## Li₃CsS₂ (space group P3̄m1), ε_biax = +2% in the (0001) plane, all other strains zero
PW91 results
hole effective mass m_h* harmonically averaged over directions: 3.023 m₀

## Al₃InN₄ (space group Cm), +1.5% axial strain in the [010] direction
DFT (PBEsol) results
remark: doubtful
hole effective mass m_h* harmonically averaged over directions: 1.342 m₀

## TiZrPb₂O₆ (space group Amm2), uniaxial ε_[100] = +2%, ε_⊥ = 0
DFT-LDA results
hole effective mass m_h* harmonically averaged over directions: 0.536 m₀
strain-induced change in total energy: 3.730 meV/atom
σ_uniaxial (tensile > 0): 4.716 GPa

## HfZrTi2O8 (space group C2/m)
DFT (PBEsol) results
hole effective mass m_h* harmonically averaged over directions: 1.996 m₀

## Ga₄SiO₈ (space group C2/m), at 1.5 GPa
DFT (PBEsol) results
remark: doubtful
hole effective mass m_h* harmonically averaged over directions: 3.966 m₀

## AlGaAsSb (space group P3m1), -2% (0001) biaxial strain
PBE+D4 results
hole effective mass m_h* harmonically averaged over directions: 0.143 m₀
strain-induced change in total energy: 9.695 meV/atom
average in-plane stress (tensile positive): -3.068 GPa

## Mo₃WTe₈ (space group Imm2), at 3 GPa
r2SCAN+rVV10 results
hole effective mass m_h* harmonically averaged over directions: 1.271 m₀

## BiSnSbTe₄, atomically thin sheet, under an in-plane biaxial strain of +1.5%
WC results
hole effective mass m_h* harmonically averaged over directions: 0.624 m₀
strain-induced change in total energy: 3.137 meV/atom
mean in-plane stress (σ_xx + σ_yy)/2 (negative in compression): 1.446 N/m